Calculated properties

ωB97X-D3(BJ) gives gaseous Rh(SiH3)(CO)3 (name: tricarbonyl(silyl)rhodium) a Hirshfeld charge on the Rh atom of 0.11 e, a Hirshfeld charge on the silyl ligand of -0.12 e, a least positive Hirshfeld charge on one carbonyl ligand of 0.00 e and a most positive Hirshfeld charge on one carbonyl ligand of 0.01 e.